Simulation summary

We ran LDA on Mg4PdTl (I422, No. 97) and found that its DOS within ~0.2 eV of E_F is 0.362 states/eV per atom.

When ordered Ta0.5Nb0.5BiO5 (Amm2, No. 38) is calculated with r²SCAN+D3(BJ), the theoretical minimum direct energy gap is 2.114 eV.

We ran PET-OMat-S (machine-learned potential) on ZnSe (zinc(II) selenide) (under uniaxial strain of +0.5% in the [110] direction) and found that its directionally averaged lattice thermal conductivity κ_L at 300 K is 15.65 W/mK and its orientation-averaged phonon thermal conductivity at 300 K for isotopically pure material is 16.50 W/mK. When unstrained ZnSe (sphalerite, F-43m) is measured, the thermal conductivity is 19 W/(m K).

When Mg7In (Fm-3m, No. 225) is calculated with LDA, the cell volume per atom is 21.6 A^3/atom.